amorphous InGaZnO4 with a low mass density of 5.53 g cm⁻³, Zn atom (bonded to 5 O; 3.65 Å from the defect) at an O vacancy holding one H (charge +1; as H on metal; the missing O was bonded to 3 In and 1 Zn; nearest metals In at 1.8 Å, In at 2.5 Å, In at 2.8 Å, In at 2.9 Å and Zn at 3.0 Å) by r²SCAN (remark: such values missed their lab check; a learned potential made the glass) → ⁶⁷Zn quadrupole coupling C_Q (eQV_zz/h) -4.7 MHz, asymmetry parameter η of the electric field gradient tensor 0.15
beta-silicon nitride [P63/m], O-on-N substitution paired with a Ge-on-Si substitution (O_N–Ge_Si), charge 0, spin 1/2, on the N site with 3 Si at a mean 1.73 Å, about Cs symmetry, nucleus: Ge with 3 N at 1.84 to 1.86 Å, part of the defect and with the most spin by r²SCAN on HSE06 geometries (remark: this charge is never the stable one; the isotropic part lacks core polarization) → ⁷³Ge isotropic HF parameter a -508 MHz, ⁷³Ge dipolar hyperfine constant T (A∥ = a_iso + 2T) -21.8 MHz
aqueous cleavage of the B-O bond of B(OH)2-OSi(OH)3 (a cluster model of borosilicate glass) by acetic acid, 3 additional explicit water molecules, 1 M etchant, associative mechanism by LC-ωPBE-D3(BJ)/SMD//B3LYP-D4 (remark: this method missed its lab check) → Gibbs free energy barrier at 25 °C (largest rise from the reactants or any preceding minimum) 65.0 kJ mol⁻¹, common logarithm of the transition-state theory (TST) rate per bond per second in 1 molar etchant at 25 °C 1.4
substitutional Cl on the Cu sublattice at the (211) twin boundary in θ-CuAl2, solute replacing Cu at 1.4 Å from the GB plane, coverage of 1 atom per 0.74 nm² by r²SCAN (remark: not checked against measurements; the solute relaxes over 1 Å off that site) → solute binding energy relative to a substitutional site in bulk CuAl2, negative if bound -0.45 eV